Calculated properties

Compound, Symmetry, Method, Result
Cs2KCdF5, "Immm, No. 71", r2SCAN shifted to the HSE06 gap, RI (long-wavelength limit) 1.50; optical dielectric constant 2.24; n(589 nm) 1.51; Δn(λ → ∞) 0.009; birefringence (λ = 589 nm) 0.010; Abbe no. 73
Na2ErWO4(PO4), "Ibca, No. 73", DFT-r2SCAN, energy separation between the two highest valence bands 0.00 eV